Calculated properties

crystal	space group	case	method	remark	¹³⁹La isotropic hyperfine coupling constant [MHz]	lanthanum-139 axial hyperfine parameter b (with A∥ = a + 2b) [MHz]
hexagonal La2O3	P-3m1, #164	defect pair of silicon substituting for lanthanum and an oxygen self-interstitial, charge 0, spin 1/2, about C1 symmetry, nucleus: La with 7 O at 2.35 to 2.74 Å, 2.64 Å from the atom with the most spin, mean of 2 alike	PBEsol on HSE06 geometries	this charge is never the stable one; the isotropic part lacks core polarization	-9.99	-1.11